First-principles data

Ge-H bond oxidation by H2O2 in water (SiGe cluster model Ge(SiH3)2(OH)-H), 3 further explicit waters, etchant at 1 mol/L, an alternative to the lowest path found, one-step oxidation by LC-ωPBE-D3(BJ)/SMD//B3LYP-D4 (remark: this method missed its lab check; ωB97M-V's barriers for Ge and SiGe are far above those from measured etch rates) -> Gibbs energy barrier at 25 °C (largest rise from the reactants or any minimum reached first) 178.2 kJ/mol
corner-site SiF-Si bond of a Si10 cluster model of H-terminated Si(111), oxidized in water by a H2O2 + HF mixture, 3 further explicit waters, etchant at 1 mol/L, its parts already together, multistep oxidation by LC-ωPBE-D3(BJ)/SMD//B3LYP-D4 (remark: this method missed its lab check) -> Gibbs energy barrier at 25 °C (largest rise from the reactants or any minimum reached first) 101.5 kJ/mol, log10 of the Eyring rate per bond in s⁻¹ (25 °C, 1 mol/L of preassociated etchant) -5.0
Ge–Ge bond cleavage in GeH2(OH)-GeH3 (Ge cluster model) by H2O, assisted by NH3, in aqueous solution, 3 further explicit waters, etchant at 1 mol/L, an alternative to the lowest path found, direct path with no adduct by ωB97M-V/C-PCM//B3LYP-D4 (remark: this method missed its lab check; ωB97M-V's barriers for Ge and SiGe are far above those from measured etch rates) -> Gibbs energy barrier at 25 °C (largest rise from the reactants or any minimum reached first) 114.6 kJ/mol
Si-H bond breaking by aqueous HF2⁻ etchant on silicon (SiH(SiH3)F-H cluster model), 3 further explicit waters, etchant at 1 mol/L, associative path by PBE0-D3(BJ)/SMD//B3LYP-D4 (remark: this method missed its lab check) -> Gibbs energy barrier at 25 °C (largest rise from the reactants or any minimum reached first) 51.7 kJ/mol, log10 of the Eyring rate per bond in s⁻¹ (25 °C, 1 mol/L of etchant) 3.7
the aqueous oxidation of the Ge-H bond of GeH3-H by ClO⁻, 3 further explicit waters, etchant at 1 mol/L, one-step oxidation by ωB97M-V/C-PCM//B3LYP-D4 (remark: this method missed its lab check; B3LYP-D4 and ωB97M-V disagree, so the saddle may be misplaced; only the oxidant's O transfer was searched, and its Cl transfer may be much faster; ωB97M-V's barriers for Ge and SiGe are far above those from measured etch rates) -> Gibbs energy barrier at 25 °C (largest rise from the reactants or any minimum reached first) 131.9 kJ/mol, log10 of the Eyring rate per bond in s⁻¹ (25 °C, 1 mol/L of etchant) -10.3
breaking of the Si–O bond in the SiO2 model compound Si(OSiH3)(OH)2-OH by HF combined with HCl under aqueous conditions, 3 further explicit waters, etchant at 1 mol/L, its parts already together, associative path by LC-ωPBE-D3(BJ)/SMD//B3LYP-D4 (remark: this method missed its lab check) -> Gibbs energy barrier at 25 °C (largest rise from the reactants or any minimum reached first) 60.3 kJ/mol, log10 of the Eyring rate per bond in s⁻¹ (25 °C, 1 mol/L of preassociated etchant) 2.2
hydrolytic cleavage of the Si–O bond in aqueous Si(OH)2F-OH, 3 further explicit waters, in pure water, an alternative to the lowest path found, associative path by LC-ωPBE-D3(BJ)/SMD//B3LYP-D4 (remark: this method missed its lab check; a structure keeps a stray imaginary mode) -> Gibbs energy barrier at 25 °C (largest rise from the reactants or any minimum reached first) 56.7 kJ/mol
SiH3-SiH3 silicon cluster model with its Si-Si bond oxidized by HO2⁻ in aqueous solution, 4 further explicit waters, etchant at 1 mol/L, multistep oxidation by LC-ωPBE-D3(BJ)/SMD//B3LYP-D4 (remark: this method missed its lab check) -> Gibbs energy barrier at 25 °C (largest rise from the reactants or any minimum reached first) 87.6 kJ/mol, log10 of the Eyring rate per bond in s⁻¹ (25 °C, 1 mol/L of etchant) -2.6
the aqueous cleavage of the Si-N bond of SiF3-NHSi(NH2)3 (a cluster model of silicon nitride) by HF2⁻, 3 further explicit waters, etchant at 1 mol/L, an alternative to the lowest path found, associative path by ωB97M-V/SMD//B3LYP-D4 (remark: this method missed its lab check; ωB97M-V's Si-N barriers are far below those from measured etch rates) -> Gibbs energy barrier at 25 °C (largest rise from the reactants or any minimum reached first) 63.5 kJ/mol
aqueous cleavage of the Zn-O bond of Zn(OH)(H2O)2-OZn(OH)(H2O)2 (a cluster model of an oxide of In, Ga, Zn or Sn, such as IGZO or ITO) by NH2OH (by its O), 3 further explicit waters, etchant at 1 mol/L, a path on which the metal first binds the new group by ωB97M-V/SMD//B3LYP-D4 (remark: this method missed its lab check; the metal has fewer neighbors than in many solids, so may react far more easily than its film; the metal may hold too few waters; ωB97M-V's barriers on metals are below measured ones; forms with a further bridge, which can be much lower, were left out) -> Gibbs energy barrier at 25 °C (largest rise from the reactants or any minimum reached first, even off the path) 36.2 kJ/mol, log10 of the Eyring rate per bond in s⁻¹ (25 °C, 1 mol/L of etchant) 6.5
aqueous oxalic acid attack breaking the Zr-O bond of Zr(OH)3-OZr(OH)3 (ZrO2 cluster model), 3 further explicit waters, etchant at 1 mol/L, a second alternative to the lowest path found, a path on which the metal first binds the new group by ωB97M-V/SMD//B3LYP-D4 (remark: this method missed its lab check; the vibrations don't confirm a saddle; the metal has fewer neighbors than in many solids, so may react far more easily than its film; the metal may hold too few waters; ωB97M-V's barriers on metals are below measured ones; forms with a further bridge, which can be much lower, were left out) -> Gibbs energy barrier at 25 °C (largest rise from the reactants or any minimum reached first) 54.0 kJ/mol
solution-phase oxidation by HO2⁻ of the Ge–Si linkage in GeH(OH)2–SiH3 (a cluster mimicking SiGe, with water as solvent), 3 further explicit waters, etchant at 1 mol/L, multistep oxidation by ωB97M-V/C-PCM//B3LYP-D4 (remark: this method missed its lab check; ωB97M-V's barriers for Ge and SiGe are far above those from measured etch rates) -> Gibbs energy barrier at 25 °C (largest rise from the reactants or any minimum reached first, even off the path) 49.6 kJ/mol, log10 of the Eyring rate per bond in s⁻¹ (25 °C, 1 mol/L of etchant) 4.1